{"formula": "amorphous SiO2 with 4.1 OH per nm²", "case": "band of the Si-O stretch of OH bonded to Si (the lower in wavenumber of 2 such; one mode per cell) at the reacting site after the step O-H* + Hf(NEtMe)4 → O-Hf(NEtMe)3* + HNEtMe, 1.5 nm² cell", "xc": "rev-vdW-DF2", "remark": "one small patch, and a learned potential made the glass; the product may have lower forms", "bond length averaged over the stretching bonds [Å]": 1.639}